Within GGA-PBEsol, AlInN3Sc (space group P3m1) is found to have a K0 of 213 GPa.
Within LDA, Ag2HgS4Sn (space group I-42m) (uniaxial strain ∥ [001]: +1%) is found to have a theoretical band gap of 0.00 eV. As measured, unstrained Ag2HgS4Sn (orthorhombic) has a band gap of 1.45 eV (77 K).
Al3Ni2 (space group Immm) ((100) biaxial strain, ε = +1%) was studied in r²SCAN, where its theoretical band gap equals 0.00 eV.
CsK3Cu3Ag (space group Pmm2) was studied in PET-OMAD-S (machine-learned potential), where its cell volume per atom equals 33.3 Å3/atom.
Hf2MnW3 (space group R-3m) was studied in HSE06, where its theoretical band gap equals 0.00 eV.
Within rVV10, MoNbSe3Te (space group P3m1) is found to have a degree of spin polarisation around EF of -0.03 %, a G_VRH of 22.12 GPa, an isotropic Young's modulus in the Voigt–Reuss–Hill (VRH) scheme of 56.79 GPa, a single-crystal elastic constant C11 of 119.7 GPa, a single-crystal elastic constant C12 of 39.77 GPa and a single-crystal elastic constant C13 of 13.99 GPa.
SrAu3 (space group R-3m) was studied in PET-OMat-S (machine-learned potential), where its single-crystal elastic constant C44 equals 14.86 GPa, its polycrystalline Poisson's ratio ν (Hill average) equals 0.371, its aggregate compressional wave velocity VP equals 2.595 km/s, its transverse wave speed cT in a polycrystalline solid equals 1.176 km/s and its ΘD (elastic) equals 135.5 K.
Ru2Ga3 (space group I4/mmm) was studied in HSE06 (remark: without LO-TO splitting), where its maximum zone-center phonon frequency (no LO-TO splitting) equals 248 cm⁻¹.